Calculated properties

| Formula | Space group | Case | Theory | Remark | VBM depth below vacuum [eV] | observed |
|---|---|---|---|---|---|---|
| AsSbCl3I3 | P3 | sheet, 2 layers | r²SCAN+D3(BJ) | doubtful | 6.99 | - |
| zincblende gallium arsenide | - | (110) facet, 6.0 Å thin film | PBE+SOC | - | 4.89 | ionisation energy = 5.5 eV (zinc blende, single crystal, (110) face, cleaved in UHV) |
| anatase-type zirconia | I41/amd | (001) facet, 16.2 Å thin film | PW91 | - | 6.00 | - |
| rutile hafnium oxide | - | (001) facet, 9.6 Å thin film | GGA-PBEsol | - | 6.08 | - |
| Na3As-type rubidium arsenide | - | (0001) facet, 5.4 Å thin film | r²SCAN | - | 1.89 | - |
| CdI2-type tin diselenide | - | 2D sheet, layer number N = 1 | PBEsol+D3(BJ) | - | 5.99 | - |
| diamond-cubic germanium | Fd-3m | (111) facet, 16.6 Å film with H-terminated surfaces | HSE03 | - | 4.63 | - |
| In2AlSb3 | P3m1 | (11-20) facet, 6.8 Å thin film | GGA-PBEsol | - | 4.74 | - |
| MgCd2S3 | Imm2 | (010) surface, 18.4 Å film | GGA-PBEsol | - | 6.31 | - |
| ordered In0.75Ga0.25S | - | 2D sheet | HSE06@PBE | doubtful | 6.93 | - |
| ordered Mg0.5Zn0.5O | Cm | (010) facet, 4.9 Å thin film | HSE06@PBE | - | 7.05 | - |
| ordered GaTe0.5Se0.5 | Cm | 2D sheet, thickness of 2 layers | PBE+D3(BJ) | doubtful | 4.70 | - |